Computed values

Q: What does SevenNet-l3i5 (machine-learned potential) give for Ni₅Pd₂Pt [P4/mmm]?
A: The shear modulus (Hill average) is 61.99 GPa, the Young's modulus (Hill average) is 167.4 GPa, the elastic constant C11 is 284.5 GPa, the elastic constant C12 is 123.0 GPa, the elastic constant C13 is 162.4 GPa and the elastic constant C33 is 215.3 GPa.

Task: estimate the DFT (r2SCAN) result for SiSn [I2₁2₁2₁].
Answer: shear modulus (Hill average) 41.69 GPa, Young's modulus (Hill average) 102.8 GPa, Poisson's ratio (Hill average) 0.233, Vickers hardness (empirical estimate) 6.295 GPa and longitudinal speed of sound in a polycrystal 5.133 km/s

Q: What does MACE-MPA-0+D3(BJ) (machine-learned potential) give for InLiSe₂ [P4̄m2]?
A: The shear modulus (Hill average) is 14.52 GPa, the Young's modulus (Hill average) is 38.60 GPa, the elastic constant C11 is 69.73 GPa, the elastic constant C12 is 17.50 GPa, the elastic constant C13 is 30.19 GPa and the elastic constant C33 is 46.75 GPa.

Task: estimate the PET-OMat-S+D3(BJ) (machine-learned potential) result for Br₂CaCl₂Mg [Cm].
Answer: shear modulus (Hill average) 9.71 GPa and Young's modulus (Hill average) 24.77 GPa

Task: estimate the SevenNet-l3i5 (machine-learned potential) result for AlPV₆ [Pm3̄].
Answer: shear modulus (Hill average) 48.71 GPa, Young's modulus (Hill average) 133.9 GPa, elastic constant C11 229.4 GPa, elastic constant C12 151.6 GPa, elastic constant C44 56.63 GPa and Poisson's ratio (Hill average) 0.374

Q: What does WC give for LiBeAs [P4/nmm]?
A: The shear modulus (Hill average) is 38.95 GPa, the Young's modulus (Hill average) is 96.88 GPa, the elastic constant C11 is 170.6 GPa, the elastic constant C12 is 5.43 GPa and the elastic constant C13 is 26.06 GPa.

Q: What does PET-OMAD-S (machine-learned potential) give for AgH₈InK₄ [Cmmm]?
A: The shear modulus (Hill average) is 5.31 GPa, the Young's modulus (Hill average) is 13.85 GPa, the Poisson's ratio (Hill average) is 0.303, the longitudinal speed of sound in a polycrystal is 2.791 km/s, the transverse speed of sound in a polycrystal is 1.483 km/s and the elastic Debye temperature is 184.9 K.

Q: What does MACE-MPA-0 (machine-learned potential) give for MgCdAl4O8 [F-43m]?
A: The shear modulus (Hill average) is 74.37 GPa, the Young's modulus (Hill average) is 195.4 GPa, the elastic constant C11 is 228.7 GPa, the elastic constant C12 is 148.4 GPa, the elastic constant C44 is 112.2 GPa and the Poisson's ratio (Hill average) is 0.314.

Q: What does PET-OMat-S (machine-learned potential) give for Ni [Fm3̄m]?
A: The shear modulus (Hill average) is 93.11 GPa, the Young's modulus (Hill average) is 242.8 GPa, the elastic constant C11 is 283.6 GPa, the elastic constant C12 is 168.2 GPa, the elastic constant C44 is 128.3 GPa and the Poisson's ratio (Hill average) is 0.304.
Measurements on it find a shear modulus of 75.8 GPa (polycrystal, 293 K, soft), a Young's modulus of 210 GPa (approximate), a C11 of 245 GPa (single crystal, 300 K), a C12 of 147.3 GPa (cubic, single crystal, 298 K), a C44 of 124.7 GPa (single crystal, 293 K, adiabatic) and a Poisson's ratio of 0.31 (293 K).

Task: estimate the PET-OMat-S (machine-learned potential) result for MnCoPt3Pd3 [P-4m2].
Answer: shear modulus (Hill average) 66.19 GPa, Young's modulus (Hill average) 176.1 GPa, elastic constant C11 225.6 GPa, elastic constant C12 145.3 GPa, elastic constant C13 146.5 GPa and elastic constant C33 227.7 GPa

Q: What does PET-OMAD-S (machine-learned potential) give for zinc-blende BeS [F4̄3m]?
A: The shear modulus (Hill average) is 62.56 GPa, the Young's modulus (Hill average) is 153.2 GPa, the elastic constant C11 is 151.3 GPa, the elastic constant C12 is 63.28 GPa, the elastic constant C44 is 79.15 GPa and the Poisson's ratio (Hill average) is 0.224.

Task: estimate the PET-OMAD-S (machine-learned potential) result for Al6P5N [P31m].
Answer: shear modulus (Hill average) 42.62 GPa, Young's modulus (Hill average) 111.1 GPa, elastic constant C11 158.7 GPa, elastic constant C12 71.27 GPa, elastic constant C13 49.88 GPa and elastic constant C33 187.3 GPa